According to HSE06, TaMoIr4Co2 (Pm) has a calculated band gap of 0.00 eV.

When CaSiO3 (P-1) is measured, the formation enthalpy is -1633.2 kJ/mol, or -3.3853 eV/atom (wollastonite, 298 K). At the r2SCAN level, breyite (CaSiO3) shows an energy of formation of -3.26 eV per atom.

At the r²SCAN+D3(BJ)-ATM level, the tetragonal B3N2P(100) surface (I-4m2, no. 119) (4.2-Å-thick slab) shows a surface energy of 1.87 J/m².

At the HSE06 level, Ir_Pt (site 3 of 4) in tetragonal Mg2RuPt9 (P4/mmm, no. 123) (on 1 of 18 sublattice sites) shows a density of states within about 0.4 eV of the Fermi level of 0.597 states/eV per atom.